Computed values

rSCAN gives HfWB2 (Amm2, No. 38) a density of states within about 0.2 eV of the Fermi energy of 0.156 states/eV per atom and an average Fermi velocity of 5.178 10⁵ m/s.
r²SCAN predicts that CoGe (Pnma) (on the lattice of CoSi) has a density of states within about 0.4 eV of the Fermi energy of 0.312 states/eV per atom, a spin polarization around the Fermi energy of -10.63 %, a Γ-point frequency of the computational cell's topmost phonon branch of 377.7 cm^-1 and a largest local magnetic moment (spin contribution) of 0.507 μ_B.
r²SCAN gives TaV (P4/nmm, No. 129) (4/4 superlattice) a computed electronic band gap of 0.0 eV.
HSE predicts that KScPo2 (P63/mmc, No. 194) has a computed minimum direct band gap of 1.960 eV.
r²SCAN predicts that Lu2Rh2Sb (Immm, No. 71) has an intrinsic resistivity at 300 K of 29 uOhm cm.
MACE-MPA-0 (machine-learned potential) predicts that Be2PN3 (Cmc21) (-0.75% uniaxial strain along [001]) has a volume per atom of 8 Å^3/atom.
GGA-PBEsol gives Sc2In3AlN6 (C2/m, No. 12) a ΔHf of -0.7 eV/atom.
SG4 predicts that ScZr2ZnN (P4/mmm, No. 123) has a ΔHf of -0.9 eV/atom.